Q: What does RPBE on rescaled r2SCAN geometries give for the Mg_Cu-H_i pair in copper (Cu) in #225 (108-site supercell, pair separation 3.09 Å, 3 common host neighbors, H coordinated by 6 Cu) (remark: not checked against measurements)?
A: The binding energy (positive if they attract) is 0.006 eV.